DFT results

| crystal | symmetry | theory | DOS at EF [per eV per atom] |
|---|---|---|---|
| Ca2RuAl3 | R-3m | r2SCAN | 0.62 |
| Pd8CuGe2 | Immm | r2SCAN | 0.39 |
| orthorhombic LaIrAs2 | Cmcm | r2SCAN | 0.30 |
| tetragonal MgPdPt14 | P4/mmm | r2SCAN | 1.47 |
| Y3GeSe2 | Immm | r2SCAN | 0.27 |
| tetragonal SrPdGe3 | I4mm | r2SCAN | 0.34 |
| Ti2PtIn | P4/mmm | r2SCAN | 0.56 |
| Mg3Ag5In | P63/mcm | r2SCAN | 0.24 |
| rhombohedral Sc4Hf3TiN8 | R-3m | r2SCAN | 0.26 |
| Y2NiIrAl | Imm2 | r2SCAN | 0.74 |
| hexagonal Mo2Mn3Ni | P63/mmc | r2SCAN | 0.71 |
| tetragonal Ni3Al2 | P4/mmm | r2SCAN | 0.54 |
| HfTiRh | I4mm | r2SCAN | 0.58 |
| C15 LaOs2 | Fd-3m | r2SCAN | 1.07 |
| orthorhombic CaNiGa2 | Cmcm | r2SCAN | 0.45 |
| monoclinic Hf2TaC2 | C2/c | r2SCAN | 0.32 |